Simulation summary

Formula & Space group & Functional & Remark & Result \\
\hline
orthorhombic LaPd$_2$Al & Pmmn, orthorhombic & LDA & doubtful & density of states within about 0.2 eV of the Fermi level 0.528 states/eV per atom \\
TiRuTe & F-43m & WC & - & computed band gap 0.8 eV \\
LaCu2P2 & P-3m1 & GGA-PBEsol & - & volume 18 Å³ per atom \\
tetragonal TaRhCoMn & I-4m2, tetragonal & GGA-PBEsol & - & bulk modulus 223 GPa \\